DFT results

formula & space group & case & method & result \\
\hline
AlIn3ScN5 & R3m & +3% uniaxial strain along [1-100] & r2SCAN & mean atomic volume 14.5 Å3/atom \\
Au3Ca2Si & R-3m & - & vdW-DF2 & mean atomic volume 22.8 Å3/atom \\
BaSrCa2O2Te2 & P3m1 & - & r2SCAN & mean atomic volume 29.6 Å3/atom \\
tetragonal Fe2B & I4/mcm & - & HISS & wavenumber of the lowest-lying optical phonon at the Brillouin zone centre (negative if imaginary) -163.9 cm^-1 \\